DFT results

BiMnO(PO4) (P-1) was studied in r2SCAN+U, where its average phonon frequency of the Bi atoms equals 109 cm⁻¹, its average phonon frequency of the Mn atoms equals 186 cm⁻¹, its average phonon frequency of the P atoms equals 629 cm⁻¹ and its average phonon frequency of the O atoms equals 471 cm⁻¹.
Ca₃Y₃AgS₈ (R3̄m) was studied in DFT-r2SCAN, where its average phonon frequency of the Ag atoms equals 24 cm⁻¹, its average phonon frequency of the Ca atoms equals 176 cm⁻¹, its average phonon frequency of the Y atoms equals 144 cm⁻¹ and its average phonon frequency of the S atoms equals 213 cm⁻¹.